| compound | symmetry | case | functional | remark | result |
|---|---|---|---|---|---|
| CoAuSb2 | P-3m1, #164 | - | r2SCAN | - | quadrupole coupling size (Au) 249 MHz; highest NQR line (Au) 124 MHz |
| Y3Au4Si4 | Immm, #71 | - | r2SCAN | - | field gradient Vzz (Au) -10.9 ×10²¹ V/m²; field gradient's asymmetry (Au) 0.57; quadrupole coupling size (Au) 144 MHz; highest NQR line (Au) 75.8 MHz |
| Ta2NiS5 (tantalum nickel sulfide) | Cmcm, #63 | neutral tantalum monovacancy (VTa), Ta-rich | r2SCAN+rVV10 | ends as Ni on Ta's site beside a vacancy of Ni | formation energy 4.89 eV |
| Rb2AuSbS4 | Pbcm, #57 | 197Au Mössbauer spectroscopy | r2SCAN+rVV10 | - | quadrupole splitting (Au) -5.91 mm/s; field gradient Vzz (Au) -55.7 ×10²¹ V/m²; field gradient's asymmetry (Au) 0.04 |
| Ba6SnO2 | C2/m, #12 | - | r2SCAN+rVV10 | - | field gradient Vzz (Sn) -5.56 ×10²¹ V/m²; field gradient's asymmetry (Sn) 0.59; field gradient Vzz (O) -1.26 ×10²¹ V/m²; field gradient's asymmetry (O) 0.58; quadrupole coupling size (O) 0.777 MHz; highest NQR line (O) 0.221 MHz |
| Na2Se2 (disodium diselenide) | P6_3/mmc, #194 | - | HSE06+SOC | - | undoped Seebeck coefficient (600 K) -624 μV/K |
| Bi3IrO7 | P-1, #2 | neutral iridium monovacancy (VIr), site 1b at 0 0 0.5, Ir-rich | r2SCAN | ends as Bi on Ir's site beside a vacancy of Bi | change of net moment 1.2 μB |
| Sr2GeSe4 | Ama2 | electrons | HSE06+SOC | - | Seebeck coefficient at 600 K (doping 1e+21 per cm³) -27 μV/K |
| YFe2AsN | Cmcm, #63 | - | r2SCAN+SOC | - | orbital moments (spins along b, Fe) 0.060 μB; orbital moments (spins along a, Fe) 0.057 μB |
| BaAu2As4 | Fddd, #70 | - | r2SCAN+rVV10 | - | quadrupole coupling size (Au) 836 MHz; highest NQR line (Au) 418 MHz |
| Pd2PtAu | R-3m, #166 | 197Au Mössbauer spectroscopy | r2SCAN | - | quadrupole splitting (Au) 0.14 mm/s; field gradient Vzz (Au) 1.33 ×10²¹ V/m²; field gradient's asymmetry (Au) 0.00 |
| Li5Cu3O6 | P1 | - | r2SCAN shifted to the HSE06 gap | - | direct absorption at 589 nm 24 per μm |
| MgFe2B6 | Immm, #71 | - | r2SCAN+SOC | - | orbital moments (spins along a, Fe) 0.017 μB; orbital moments (spins along c, Fe) 0.012 μB |
| Ba5AuAs | P2_1/m, #11 | - | r2SCAN+rVV10 | - | states at Fermi level 0.52 per eV per atom; unenhanced Sommerfeld coefficient 8.54 mJ/(mol K²) |
| CuNbO3 | P2_1/c, #14 | copper self-interstitial (Cu_i), in the growth that favours it most | r2SCAN with HSE06 band edges | - | formation energy with Fermi level at valence band top (charge +2) 0.19 eV |
| P-3m1 Sm2O2Se(01-11)/P-43m Cu3VSe4(100) interface | - | - | r2SCAN+rVV10 | - | work of separation 0.66 J/m²; interface dipole -0.90 eV |
| Na3Cd2AuO6 | C2/m, #12 | - | r2SCAN | - | field gradient Vzz (Au) -2.58 ×10²¹ V/m²; field gradient's asymmetry (Au) 0.06; quadrupole coupling size (Au) 34.1 MHz; highest NQR line (Au) 17.0 MHz |
| K2Li2SrF7 | C2/m | - | r2SCAN shifted to the HSE06 gap | - | direct absorption at 589 nm 18 per μm |
| P63mc CdSe(10-10) on R3m Sb2TeSe2(0001) | - | - | r2SCAN+rVV10 | - | interface dipole 0.68 eV |
| AlxGa1−xN (x = 0.5)–In0.25Al0.6875Ga0.0625N heterointerface, pseudomorphic on GaN(0001) | - | - | HSE06+SOC | the electron barrier from the first layer into the second missed its lab check | electron barrier from the first layer into the second -0.630 eV |
| La2Au3Al6 | P-62m, #189 | - | r2SCAN | - | field gradient Vzz (Au) -5.26 ×10²¹ V/m²; field gradient's asymmetry (Au) 0.03 |
| LaFeP | P4/nmm, #129 | - | r2SCAN | The state that began with all its spins parallel has moments of quite other sizes, and lies 63 meV per spin above this order in r2SCAN+rVV10, which is far less than in the model. So its spins don't follow the model, and none of these values can be relied on | mean spins by Hirshfeld partitioning (Fe) 0.95 μB |
| La6Rh2IrPt | R3, #146 | - | r2SCAN | - | field gradient Vzz (Ir) -9.48 ×10²¹ V/m²; field gradient's asymmetry (Ir) 0.00; quadrupole coupling size (Ir) 187 MHz; highest NQR line (Ir) 93.5 MHz; field gradient Vzz (Pt) -11.4 ×10²¹ V/m²; field gradient's asymmetry (Pt) 0.00 |
| BaRuV2O8 | C2/m, #12 | - | r2SCAN shifted to the HSE06 gap | - | refractive index at 589 nm (at 22° from b) 1.83; refractive index at 589 nm (at 32° from c) 2.23; refractive index at 589 nm (at 41° from a) 2.33 |
| BaPbZn2F8 | I-4, #82 | - | HSE06 | - | calculated least direct gap 6.55 eV |
| Mn2FeGa | Fm-3m, #225 | - | r2SCAN+SOC | - | orbital moments (spins along c, Mn) 0.015 μB; orbital moments (spins along c, Fe) 0.039 μB; orbital moments (spins along a, Mn) 0.009 μB; orbital moments (spins along a, Fe) 0.043 μB |
| Ba3O2Cl | C2/m, #12 | - | r2SCAN+rVV10 | - | energy above hull 55 meV/atom; cohesive energy 4.89 eV/atom; density 4.17 g/cm³ |
| TaNi2Ga/Si(111) Schottky junction | - | - | r2SCAN | - | interface energy 0.00 J/m² |
| La5Au2C2 | Pbam, #55 | - | r2SCAN | - | field gradient Vzz (Au) 28.6 ×10²¹ V/m²; field gradient's asymmetry (Au) 0.67; quadrupole coupling size (Au) 378 MHz; highest NQR line (Au) 203 MHz |
| Bi2PdZrO6 | C2 | Tm on Bi's site, in the growth that favours it most | r2SCAN with HSE06 band edges | - | formation energy with Fermi level at valence band top (charge 0) 0.42 eV |
| TiMn4Pt15 | P4/mmm | - | r2SCAN+SOC | - | magnetic anisotropy constant -0.80 MJ/m³; magnetic anisotropy energy -0.37 meV per magnetic atom |
| Cu2CrS4 | I-42m, #121 | - | GW (G0W0 from r2SCAN) | - | calculated least direct gap 1.35 eV; calculated least direct gap with spin-orbit coupling 1.35 eV |